DFT results

Mn1 Mo1 N2 [P63/mmc]
functional: r2SCAN
effective mass of holes in the a–b plane: 1.3 m_e
hole effective mass along [001]: 1.3 m_e

SrCa(CO3)2 [Pmc21]
functional: r2SCAN
hole effective mass along [100]: 2.0 m_e
b-axis hole mass m_h,b: 10 m_e
hole effective mass along [001]: 18 m_e

Cu7 O16 Y4 [P-1]
functional: r2SCAN
hole effective mass at 31° from the a* axis: 6.3 m_e
hole effective mass at 16 degrees from the direction perpendicular to the ab plane: 10 m_e
effective mass of holes in a direction inclined at 13° to [1−10]: 15 m_e

K6AuCl5 [C2/m]
functional: r2SCAN+rVV10
effective mass of holes in a direction inclined at 10° to [101]: 9.4 m_e
effective mass of holes in a direction inclined at 10° to [10−1]: 15 m_e
b-axis hole mass m_h,b: 16 m_e

CsAuPuSe3 [Cmcm]
functional: r2SCAN+rVV10
hole effective mass along [001]: 0.78 m_e
hole effective mass along [100]: 3.6 m_e

Bi1 Lu1 O8 V2 [I-4m2]
functional: r2SCAN
effective mass of holes in the a–b plane: 1.7 m_e
hole effective mass along [001]: 1.0 m_e

Ca1 K3 O8 P2 [C2/m]
functional: r2SCAN
effective mass of holes in a direction inclined at 23° to [101]: 4.1 m_e
b-axis hole mass m_h,b: 8.0 m_e
effective mass of holes in a direction inclined at 6° to [10−1]: 10 m_e

C9H18Cl4N3O2P3 [P-1]
functional: r2SCAN+rVV10
hole effective mass m_h* at 3° from [100]: 10 m_e
hole effective mass at 12° from the normal to the ac plane: 33 m_e